DFT results

CoPdSi2 (No. 4), +1.6% isotropic strain within the (001) plane by PET-OMat-S (machine-learned potential) -> total energy per atom referenced to zero strain 3.484 meV/atom, ⟨σ_∥⟩ (tension positive) 2.788 GPa
2H-SiC (No. 186), ε_[0001] = -1%, uniaxial by GGA-PBE -> total energy per atom referenced to zero strain 1.767 meV/atom, stress along the uniaxial loading direction (positive for tension) -5.332 GPa
BiSn (No. 225), +2% strain along [110], no Poisson relaxation by GGA-PBE -> total energy per atom referenced to zero strain 2.633 meV/atom, stress along the uniaxial loading direction (positive for tension) 1.338 GPa
NbW3O8 (Cmmm), +4.5% uniaxial strain along [001] by PET-OMAD-S (machine-learned potential) (remark: doubtful: the cells may differ in a second way, such as a distortion that only some of them made, so their differences needn't come from the stated change) -> total energy per atom referenced to zero strain 42.36 meV/atom, stress along the uniaxial loading direction (positive for tension) 12.82 GPa
vacancy-ordered double perovskite Cs2TiCl6, +0.75% shear deformation between [110] and [001] by PET-OMat-S+D3(BJ) (machine-learned potential) -> total energy per atom referenced to zero strain 0.036 meV/atom, τ_shear 0.052 GPa
Sr2ScReO6 (No. 225), +2.25% isotropic strain within the (001) plane by SevenNet-l3i5 (machine-learned potential) -> total energy per atom referenced to zero strain 12.01 meV/atom, ⟨σ_∥⟩ (tension positive) 6.247 GPa
Ba3C (No. 193), -0.5% isotropic strain within the (0001) plane by PET-OMat-S (machine-learned potential) -> total energy per atom referenced to zero strain 0.267 meV/atom, ⟨σ_∥⟩ (tension positive) -0.175 GPa
SiO2 (P6422), -3.6% biaxial strain in the (11-20) plane, other dimensions held by non-SCC DFTB (tight binding) -> total energy per atom referenced to zero strain 37.89 meV/atom, ⟨σ_∥⟩ (tension positive) -13.80 GPa